First-principles data

compound & symmetry & theory & remark & result \\
\hline
CaOF & C2/m, #12 & DFT (r2SCAN) & doubtful & hole eff. mass (directional harmonic avg.) 7.779 m_0 \\
K2PbI4 & C2/m & r²SCAN+SOC & doubtful & hole eff. mass (directional harmonic avg.) 0.974 m_0 \\
Cs2Sb2SeTe3 & P1 & r²SCAN+D4 & doubtful & hole eff. mass (directional harmonic avg.) 2.463 m_0 \\
LiBaSb & P4/nmm, #129 & DFT (r2SCAN) & - & hole eff. mass (directional harmonic avg.) 0.232 m_0 \\
La4Lu2O9 & P-3m1, #164 & DFT-PBEsol & - & hole eff. mass (directional harmonic avg.) 1.935 m_0; shear modulus (VRH average) 33.10 GPa; E_Hill 91.71 GPa; second-order elastic constant C11 213.7 GPa; second-order elastic constant C12 150.3 GPa \\
K2LiScI5Br & Cm, #8 & DFT-PBEsol & doubtful & hole eff. mass (directional harmonic avg.) 1.058 m_0 \\
In2AlP2As & I-4m2, #119 & DFT (r2SCAN) & - & hole eff. mass (directional harmonic avg.) 0.208 m_0 \\
CsRbTlInTe2 & Pm, #6 & PBEsol+D3(BJ) & - & hole eff. mass (directional harmonic avg.) 0.790 m_0 \\
Zn2InPN4 & I-4 & hybrid DFT (HSE06) & doubtful & hole eff. mass (directional harmonic avg.) 0.928 m_0 \\
MgGeO3 & P2_1/m, #11 & DFT (LDA) & - & hole eff. mass (directional harmonic avg.) 3.186 m_0 \\
Ba3Sr2N2S2 & Cm & r²SCAN+SOC & doubtful & hole eff. mass (directional harmonic avg.) 2.360 m_0 \\
PtSe2I6 & P-1 & rev-vdW-DF2 & doubtful: the gap is so narrow that the bands may be inverted & hole eff. mass (directional harmonic avg.) 0.520 m_0 \\
Mg2ZnAsClI2 & Pm & DFT (r2SCAN) & doubtful & hole eff. mass (directional harmonic avg.) 0.447 m_0 \\
NaAgZnSiTe4 & I-4, #82 & DFT-PBEsol & doubtful & hole eff. mass (directional harmonic avg.) 0.266 m_0 \\
LiCdSeI & R3m, #160 & mBJ & doubtful & hole eff. mass (directional harmonic avg.) 0.504 m_0 \\
Ga3Al3TeSe2S3 & P31m, #157 & HSE06+D3(BJ) & - & hole eff. mass (directional harmonic avg.) 0.429 m_0; shear modulus (VRH average) 21.50 GPa; E_Hill 53.99 GPa; largest normal-mode wavenumber at the simulation cell's Brillouin-zone center 437.9 cm^-1; ΔH_mix relative to GaAlTeS (P3m1) and GaAlSeS (P3m1) -0.936 meV atom⁻¹; Hill-averaged Poisson ratio 0.256 \\